Calculated properties

compound & symmetry & system & functional & isotropic shear modulus μ (Hill approximation) [GPa] & Young's modulus (Voigt–Reuss–Hill average) [GPa] & maximum phonon frequency at Γ (simulation cell) [cm-1] & Voigt-Reuss-Hill Poisson ratio ν_VRH & v_L (polycrystal) [km/s] & transverse elastic wave velocity in the polycrystal [km/s] \\
\hline
tetragonal Sc2SeSF2 & #99 & 1/1 SL & PET-MAD-S 1.6 (machine-learned potential) & 52.28 & 135.0 & 374.0 & 0.291 & 6.245 & 3.388 \\